1. InAlO3 [P6_3/mmc]: r2SCAN lattice parameter along the a axis 3.253 Å, lattice parameter c 11.88 Å
2. Ga3AlP3Sb [P3m1], Zn substituting for Ga (site 1 of 3), 1 in 12: PBEsol lattice parameter along the a axis 3.923 Å, lattice parameter c 13.21 Å, avg. dopant–NN distance (4 neighbors) 2.416 Å, relative change in volume per atom -0.861 %